r2SCAN+U+rVV10 run on monoclinic NaTi2BrCl8 [P21/m] finished: bulk elastic modulus = 17 GPa
r2SCAN+rVV10 run on YPSe4 [P-1] finished: bulk elastic modulus = 21 GPa
DFT-r2SCAN run on Ag2MgF8 [P4/mcc] finished: bulk elastic modulus = 41 GPa
DFT-r2SCAN run on orthorhombic InGaVO4 [Imma] finished: bulk elastic modulus = 183 GPa